At the PBEsol level, V2WN3 (space group P3) (+1% biaxial strain in the (0001) plane) shows an electronic DOS in a window of about ±0.4 eV centered on the Fermi energy of 0.622 states/eV per atom, an elastic strain energy of 3.956 meV/atom and an avg. in-plane stress (+ = tension) of 6.527 GPa.